| crystal | space group | theory | remark | magnetic moment per atom [μB/atom] |
|---|---|---|---|---|
| Rh4HgZnTe2 | P4mm | r2SCAN | - | 0.00 |
| tetragonal ordered SrSmGa0.75Al0.25O4 | No. 99 | rev-vdW-DF2 | 4f moments left out | 0.00 |
| Ti3Si21N32 | P-6 | HSE06 | - | 0.00 |
| monoclinic C18Ca3F2 | No. 8 | r2SCAN+rVV10 | - | 0.00 |
| trigonal Tm-Pt-Bi compound TmPt9Bi2 | No. 164 | r2SCAN | 4f moments left out | 0.00 |
| Lu15In4NbN20 | R3m | r2SCAN | - | 0.00 |
| rhombohedral AsLiO6Te | No. 146 | r2SCAN+rVV10 | - | 0.00 |
| tetragonal Hf-Pt compound HfPt4 | No. 87 | r2SCAN | - | 0.00 |
| tetragonal Ta-Ni-Rh-Pt compound Ta4Ni2Rh7Pt7 | No. 123 | r2SCAN | the magnetic order is undecided | 0.07 |
| tetragonal CaCo2Ge2MgNa | No. 129 | r2SCAN+rVV10 | the magnetic order is undecided | 0.00 |
| CaHgMo2O8 | I-4 | r2SCAN+rVV10 | - | 0.00 |
| C40 Si2Ta | - | r2SCAN | - | 0.00 |
| fresnoite-type Ba2Ge2O8Ti | No. 100 | r2SCAN | - | 0.00 |
| Sn12Ge11OsO48 | Cmmm | B3LYP | the magnetic order is undecided | 0.03 |
| SnBr2F2 | I4/mmm | rev-vdW-DF2 | - | 0.00 |
| monoclinic GeNa3P3Sn2 | No. 8 | r2SCAN+rVV10 | - | 0.00 |
| orthorhombic AsO2Tl | No. 57 | r2SCAN+rVV10 | - | 0.00 |
| monoclinic BaGeNa2O24P6Sb2 | No. 12 | r2SCAN | - | 0.00 |
| Sr4Bi2Se | Pbam | r2SCAN | - | 0.00 |
| monoclinic Bi2O12S3 | No. 15 | r2SCAN | - | 0.00 |
| tetragonal barium chromium sulfide Ba2CrS4 | No. 139 | r2SCAN | - | 0.00 |
| Ta2MoOs | Fm-3m | r2SCAN | - | 0.00 |
| rhombohedral silver cadmium bromide AgCdBr3 | No. 148 | HSE06 | - | 0.00 |
| orthorhombic Ba2Cu2La2O15SrTi3 | No. 28 | r2SCAN+U | - | 0.00 |
| trigonal BClS | No. 164 | optB86b-vdW | - | 0.00 |
| Ti4Pt4Ge3Sb | P-43m | r2SCAN | the magnetic order is undecided | 0.08 |
| Zr6Sn2C | P21/c | r2SCAN | - | 0.00 |
| tetragonal Fe-Pd-Be compound Fe15Pd44Be | No. 83 | r2SCAN | - | 1.09 |
| KSn2I4Br | Cmcm | r2SCAN | - | 0.00 |
| monoclinic HfNO3Ta | No. 14 | HSE06 | - | 0.00 |
| CaCe2UO8 | I4/mmm | HSE06 | - | 0.00 |
| HfTi2SiC2 | P63/mmc | r2SCAN | - | 0.00 |